Simulation summary

r²SCAN+rVV10 run on amorphous SiO2 with 4.1 OH/nm², band of the Si-H stretch of SiH3 bonded to O (the lower in wavenumber of 2 such; one mode per cell) at the reacting site before the step O-H* + O-SiH3* → (O)2SiH2* + H2 (earlier: SiH3(NiPr2) binds at O-H and loses NiPr2 as HNiPr2), 1.5 nm² surface cell (remark: such values missed their lab check in r2SCAN+rVV10; one small patch, and a learned potential made the glass) finished: ν̃_harm = 2211 cm⁻¹, anharmonic wavenumber ν̃_anh (Morse approximation) = 2132 cm⁻¹, harmonic wavenumber after deuteration (H → D) = 1582 cm⁻¹
rev-vdW-DF2 run on otherwise H-terminated Si(001)-2×1, band of the symmetric Si-H stretch of SiH2 bonded to Cl and Si (one mode per cell) at the reacting site after the step SiH2Cl2(g) → SiH2Cl* + Cl* (at the two atoms of one dimer (bare Si and bare Si)), 2.4 nm² surface cell (remark: the product may have lower forms) finished: ν̃_harm = 2129 cm⁻¹